Simulation summary

HSE06 ΔSCF on r²SCAN+rVV10 geometries predicts that a Ti atom (bonded to 4 O, and to O of the surface) of intact adsorbed Ti(OEt)4 on α-Al$_2$O$_3$ (0001) (hydroxylated, bridging OH: 15.3 nm⁻²) (θ = 0.73 nm⁻²) (remark: its lab check passed, but had no case like this; its calibration, in a metal, may not carry over; less sure, as electrons probably drifted into a level that the hole pulls down; less sure for a transition metal in a compound) has a Ti 2p3/2 core-level binding energy (CLBE, from the surface's pre-adsorption vacuum level, aligned to one measured peak) of 462.38 eV.